Computed values

crystal; symmetry; system; theory; remark; result
HfZr₄Zn; P4/mmm; -; HSE06; -; theoretical energy gap 0.00 eV
La₄Tl₂O; I4/mmm; -; HSE06; -; average volume per atom 30.1 A^3/atom
La₂CuIrAs₂O₂; P4̄m2; (001)-plane biaxial strain: -4.5%; MACE-MPA-0 (machine-learned potential); -; "ΔE vs. the undeformed cell 29.29 meV per atom; ⟨σ∥⟩ (tension positive) -5.748 GPa"
FePSe; Immm; -; PBEsol; -; net magnetization 0.21 μB per atom
Ge₂N₂O; Cmc2₁; -; PBEsol; without LO-TO splitting; highest optical phonon frequency at Γ 882 1/cm
Ti4FeAl2O; P-3m1; -; r2SCAN; -; net magnetization 0.15 μB per atom
K2AuCuTe2; C2/m; -; HSE06; -; theoretical lowest direct bandgap 2.302 eV
simple cubic BaBiO₃; -; at a pressure of 8 GPa; HSE06; -; density of states within about 0.2 eV of the Fermi energy 0.116 states/eV per atom
Pt₃S₂Te₂Se₂; -; two-dimensional crystal, biaxial strain ε∥ = -1%; optB86b-vdW; -; electron affinity χ 4.53 eV
Mn₃FeNi₂; P4/mmm; -; MEAM (force field); without LO-TO splitting; highest optical phonon frequency at Γ 301 1/cm
RhCu₃; I4/mmm; shear strain of +3.6% between the [100] and [001] directions; SevenNet-0 (machine-learned potential); -; "ΔE vs. the undeformed cell 4.205 meV per atom; tangential stress 2.924 GPa"
Cr₅Ni₃; Cmmm; -; PBEsol; -; θD from the mean sound velocity 515.3 K